DFT results

We ran TASK on a Ga dangling bond (backed by three As) with Si in place of the Ga near the interface of Al2O3 on In0.5Ga0.5As(110) (1.1 Å into the In₀.₅Ga₀.₅As from interface 1, its upper (110) face against Al₂O₃) (remark: one site in one model; shallow levels aren't counted) and found that its preferred charge state in the p-type limit (Fermi level at the In₀.₅Ga₀.₅As VBM) is 1 e and its favored charge state under n-type-limit conditions, EF = EC of In₀.₅Ga₀.₅As is 0.00 e.